First-principles data

When a Rh-on-Co substitution in L21 Co2FeSi (site fraction 1/16) is calculated with OFR2 (remark: doubtful: it includes the strain energy of another functional's geometry), the substitution energy is 0.22 eV. When Mn2PtNi5 in Pbam is calculated with GGA-PBEsol, the lattice constant a is 5.069 Å, the lattice constant b is 10.13 Å and the lattice constant c is 3.566 Å. We ran r²SCAN on a (10-10)-oriented LiGaPb2O6 surface in P-31m (4.7-Å-thick slab) and found that its ionization energy is 6.14 eV. We ran HSEsol on a sheet of Pt2S3Se and found that its electron affinity is 4.35 eV. We ran r²SCAN on Mg8Ag2In in Imm2 and found that its density of states within about 0.4 eV of the Fermi level is 0.299 states/eV per atom. We ran r²SCAN+D3(BJ)-ATM on a neutral Pd vacancy (site 6 of 6) in Pd15CuIn4 in P4/mmm (40-atom simulation cell, with respect to the elemental phases) (remark: doubtful: it includes the strain energy of another functional's geometry) and found that its formation energy is 1.20 eV. When Au2In2SnBi in R3m is calculated with GGA-PBEsol, the bulk modulus is 73 GPa. We ran r²SCAN+SOC on a neutral Mg vacancy (10-fold site) in Mg9LaSc2 in C2/m (36-atom cell) and found that its density of states within about 0.4 eV of the Fermi level is 0.859 states/eV per atom.